Computed values

CoSi2(111) without adsorbates, its outer trilayer consisting of one Co plane between two Si planes, C atom (in CH3; bonded to 3 H, and to Si and Co of the surface) of reacted InMe3 (split into CH3In (on Co and Si), CH3 (on Co and Si) and CH3 (on Si)), areal coverage of 0.91 per square nanometer by RPBE ΔSCF on r²SCAN+rVV10 geometries (remark: not checked against measurements; other products may be lower) => ΔBE(C 1s) vs. C bonded to 3 H and In in InMe3(g) (adsorbate-free surface work function added) -0.34 eV